First-principles data

According to r2SCAN+rVV10, the band of the Si-O stretch of OH bonded to Si (mixed with the bend of OH bonded to Si; motion of the slab's own bonds; the higher in wavenumber of 2 such; 3 modes per cell) at the reacting site after the step O-H* + HfCp2Me2 → O-Hf(C5H5)2Me* + CH4 on α-cristobalite SiO2(101) with a single-silanol density of 4.9 nm⁻² (cell area 1.6 nm²) (remark: not checked against measurements; the product may have lower forms) has an infrared intensity (per cell, field normal to the surface) of 23 km/mol.
At the rev-vdW-DF2 level, the band of the bend of CH bonded to two C (mixed with the C-C stretch of CH bonded to two C; the 3rd highest in wavenumber of 7 such; 2 modes per cell) at the reacting site after the step Si-H* + CoCp2 → Si-C5H5* + CoH(C5H5) on H–Si(100)(2×1) with one Si–H bond per dimer atom (cell area 1.2 nm²) (remark: not checked against measurements; the product may have lower forms) shows an infrared intensity (per cell, field normal to the surface) of 2.3 km/mol.
At the r2SCAN+rVV10 level, the band of the antisymmetric deformation of CH3 bonded to N (mixed with the antisymmetric deformation of CH3 bonded to C; 4 modes per cell) at the reacting site after the step N-H* + Mo(NtBu)2(NMe2)2 → N-Mo(NtBu)2(NMe2)* + HNMe2 on β-Si3N4(0001) with 6.0 NH2 and 6.0 NH per nm² (1.5 nm² cell) (remark: not checked against measurements; the product may have lower forms) shows an infrared intensity (per cell, field normal to the surface) of 7.0 km/mol.
According to DFT-PBEsol, the band of the antisymmetric deformation of CH3 bonded to Mo and Si (mixed with the umbrella of CH3 bonded to Mo and Si; the lower in wavenumber of 2 such; one mode per cell) at the reacting site after the step SiHMe3 → SiMe3* + H* on bare Mo(110) surface (cell area 1.1 nm²) (remark: not checked against measurements; the product may have lower forms) has an infrared intensity (per cell, field normal to the surface) of 0.0 km/mol.
At the r2SCAN+rVV10 level, the band of the bend of OH bonded to Ga and In (mixed with the antisymmetric deformation of SiH3 bonded to O; umbrella of SiH3 bonded to O; the higher in wavenumber of 2 such; one mode per cell) at the reacting site after the step O-H* + SiH3(NiPr2) → O-SiH3* + HNiPr2 on amorphous InGaZnO4 with 6.9 OH per nm² (1.2 nm² cell) (remark: not checked against measurements; one small patch, and a learned potential made the glass; the product may have lower forms) shows an infrared intensity (per cell, field normal to the surface) of 10 km/mol.